We ran DFT (r2SCAN) on GaAmTeO6 in P-31c and found that its electrons per atom (filled shells, Am 5f) is 6.2, its band centre from the valence band top (filled shells, Am 5f) is -0.66 eV, its electrons per atom (filled shells, Te 5s) is 0.7, its band centre from the valence band top (filled shells, Te 5s) is -10.90 eV, its electrons per atom (filled shells, Te 5p) is 1.2 and its band centre from the valence band top (filled shells, Te 5p) is -6.94 eV.
When La₈Ir₃PTe₄ in R3̄m, No. 166 is calculated with r2SCAN+rVV10, the electrons per atom (filled shells, La 5d) is 2.0, the band centre from the Fermi level (filled shells, La 5d) is -2.86 eV, the electrons per atom (filled shells, La 4f) is 0.2, the band centre from the Fermi level (filled shells, La 4f) is -2.29 eV, the electrons per atom (filled shells, Ir 5d) is 8.1 and the band centre from the Fermi level (filled shells, Ir 5d) is -2.58 eV.
When NiCuIn₃ in Imma, No. 74 is calculated with DFT (r2SCAN), the electrons per atom (filled shells, Ni 3d) is 9.0, the band centre from the Fermi level (filled shells, Ni 3d) is -1.83 eV, the electrons per atom (filled shells, Cu 3d) is 9.7, the band centre from the Fermi level (filled shells, Cu 3d) is -3.70 eV, the electrons per atom (filled shells, In 5s) is 1.1 and the band centre from the Fermi level (filled shells, In 5s) is -6.20 eV.
We ran r2SCAN+rVV10 on Cs5H3I2 in C2/m and found that its electrons per atom (filled shells, Cs 5p) is 6.0, its band centre from the valence band top (filled shells, Cs 5p) is -8.36 eV, its electrons per atom (filled shells, H 1s) is 1.6, its band centre from the valence band top (filled shells, H 1s) is -0.36 eV, its electrons per atom (filled shells, I 5p) is 5.7 and its band centre from the valence band top (filled shells, I 5p) is -2.10 eV.